Simulation summary

Formula, System, Theory, Remark, net N GPC at 100 °C [atoms/nm²], net Ta GPC at 100 °C [atoms/nm²], net N GPC at 200 °C [atoms/nm²], net Ta GPC at 200 °C [atoms/nm²], net N GPC at 300 °C [atoms/nm²], net Ta GPC at 300 °C [atoms/nm²]
"thermal ALD of TaN on N-terminated ε-TaN(10-11) from Ta(CH3)3Cl2, then (CH3)2NNH2", "doses: 10 Pa for 2 s then 100 Pa for 10 s, with 5 s purges", a mean-field microkinetic model on rev-vdW-DF2 (worse than guessing on published processes), "this model missed its lab check; the model lacks some of a nitride's states, so a lack of growth may be false; growth from the precursor alone may be false; the model has no sink for the precursor's carbon, so any that stays limits growth; no growth of TaN, with solid C favoured; that may be false, as this functional puts deposition too far uphill", 0.00, 0.00, 0.00, 0.00, 0.00, 0.00